Simulation summary

Co_Si in sinoite (Si2N2O) (charge +1, spin 3, about C1 symmetry, nucleus: N with 2 Si at 1.75 to 1.76 Å and 1 Co at 1.90 Å, 1.9 Å from the atom with the most spin) was studied in r²SCAN on HSE06 geometries, where its ¹⁴N nuclear quadrupole coupling constant equals 2.02 MHz and its Voronoi spin population of the atom equals 0.691 electrons.
The mean spectrum of 8 random O atoms in amorphous oxide with a metal composition of In:Ga:Zn = 2:1:1 (defect-free, quenched sample 5, 1 eV broadening, energy scale calibrated to ZnO's measured peak) was studied in r²SCAN with a full core hole (remark: such values missed their lab check; a learned potential made the glass), where its oxygen K-edge XAS onset (0.25 Mb cross-section threshold) equals 531.94 eV, its E_centroid (O K-edge XAS, 528–548 eV) equals 538.33 eV and its X-ray energy at which the O K-edge absorption has its only peak equals 534.0 eV.
The band of the symmetric Si-O stretch of O bonded to C and Si (mixed with the symmetric Si-O stretch of O bonded to two Si; one mode per cell) at the reacting site after the step O-H* + SiPh(OMe)3 → O-SiPh(OMe)2* + MeOH on OH-terminated amorphous SiO2 (4.1 OH nm⁻²) (1.5 nm² cell) was studied in rev-vdW-DF2 (remark: one small patch, and a learned potential made the glass; the product may have lower forms), where its average interatomic distance in the bonds that stretch equals 1.661 Å.
The reaction O-H* + As(NMe2)3 → O-As(NMe2)2* + HNMe2 (first ligand exchange) on hydroxylated α-Al2O3(0001) surface bearing 15.3 bridging OH per nm² (1.37 nm² cell) was studied in r²SCAN+rVV10, where its ε_HOMO of the starting slab relative to the vacuum level equals -5.57 eV, its position of the initial slab's lowest empty electronic state relative to E_vac equals -0.60 eV and its change in the slab's outward dipole per supercell on going from the initial surface to the saddle point equals 0.60 e Å.
the gas-phase protolysis Al(CH3CH(CH3)O)(CH3)2 + CH3CH2OH → Al(CH3CH(CH3)O)(CH3CH2O)(CH3) + CH4 was studied in ωB97X-D3(BJ), where its entropy of activation at 298 K and 1 bar (singlet pathway, from separated reactants) equals -195.4 J/(mol K) and its ZPE(TS) − ΣZPE(isolated reactants) for the singlet path equals -3.5 kJ mol⁻¹.
Within LAK on r²SCAN geometries, an O atom (bonded to 4 In at 2.11 to 2.36 Å) in amorphous In-Zn oxide (In:Zn = 5:1) (defect-free, quenched sample 3) (remark: such values missed their lab check; a learned potential made the glass) is found to have a ¹⁷O quadrupolar coupling constant C_Q of 1.70 MHz.
Within PBEsol, V_Y-C_i in Al3Y (space group #194) (remark: not checked against measurements; probably only metastable against splitting into two defects) is found to have a formation energy relative to the most stable C site in the extreme Al-rich limit, where a native defect has zero formation energy of 1.44 eV, a formation energy relative to the most stable C site in the extreme Y-rich limit, where a native defect has zero formation energy of 4.49 eV and a formation energy relative to the most stable C site, at the midpoint of the chemical potential range of 2.96 eV.
the reaction HI* → H* + I* on Rh(111) precovered with 1.9 (MeCp) per nm² (1.57 nm² cell) was studied in optB88-vdW//rev-vdW-DF2 (remark: not checked against measurements; a bond is so stretched that an adsorbate may be little more than its pieces; includes a transfer of charge that depends on the cell, and is probably overstated), where its energy of reaction with all species adsorbed separately equals -1.86 eV.